Simulation summary

the gas-phase oxidative addition Ir(C2H4)Cp + NH3 → IrH(C2H4)(NH2)Cp was studied in transition-state theory with Eckart tunneling on ωB97M-V//ωB97X-D3(BJ) (remark: this method missed its lab check on rates; overstated, as the saddle lies below the reactants; may be far slower at low pressure), where its log₁₀ reaction probability per collision (100 °C, high-pressure limit) equals -4.4, its log₁₀ reaction probability per collision (200 °C, high-pressure limit) equals -4.4, its log₁₀ reaction probability per collision (300 °C, high-pressure limit) equals -4.4 and its log₁₀ reaction probability per collision (400 °C, high-pressure limit) equals -4.3. Within PBEsol ΔSCF on r2SCAN+rVV10 geometries, a Hf atom (in Br3Hf; bonded to 3 Br, and to 2 N of the surface) of reacted HfBr4 (split into Br3Hf (on N) and Br (on Si)) on amorphous Si3N4 with 4.3 NH2 and 4.3 NH per nm² (coverage 0.86 per nm²) (remark: its lab check passed, but had no case like this; one small patch, and a learned potential made the glass; the surface is metastable, as it has a lower form; its calibration, in a metal, may not carry over; other products may be lower; less sure, as electrons probably drifted into a level that the hole pulls down; less sure for a transition metal in a compound) is found to have a Hf 4f7/2 BE (vs. E_vac of the adsorbate-free surface, one-point calibration to experiment) of 20.61 eV. Within r2SCAN on r2SCAN+rVV10 geometries, a Mo atom (in C10H24MoN3; bonded to 3 N, and to 2 O of the surface) of the adsorbed product of the step O-H* + Mo(NtBu)2(NMe2)2 → O-Mo(NtBu)2(NMe2)* + HNMe2 on hydroxylated monoclinic HfO2(-111), with 2.3 terminal OH and 2.3 bridging OH per nm² (coverage 0.76 per nm²) (remark: the product may have lower forms) is found to have a Q_Bader of Mo (ground state) of 2.34 e, a Bader atomic charge q(Mo) in the core-hole final state, hole charge counted of 1.98 e and a number of electrons gained by the adsorbate on core-hole formation from Bader analysis, which overestimates the charge transfer of 0.40. A phosphorus–vacancy defect pair (PGe–VSi) in zincblende Si0.5Ge0.5 (ordered alloy, ground-state structure in each charge state) was studied in HSE06 (remark: not checked against measurements), where its defect relaxation volume in charge state +1 at E_F = E_VBM equals -13.7 Å³, its defect relaxation volume in charge state +1 at E_F = E_CBM equals -16.5 Å³, its lower bound over defect orientations of the formation energy change per unit tensile biaxial strain in the (001) plane, charge +1, Fermi level at VBM equals 89 meV/%, its biaxial strain coefficient of the defect formation energy ((001) plane, tensile positive), highest value over all orientations, charge state +1, Fermi energy at the valence-band edge equals 105 meV/%, its rate of change of the formation energy with uniaxial-stress tensile strain along [110], q = +1, Fermi energy at the valence band edge, lowest value over orientations equals -21 meV/% and its maximum strain derivative of the defect formation energy over orientations, uniaxial tension along [110], charge state +1, Fermi level at the VBM equals 119 meV/%.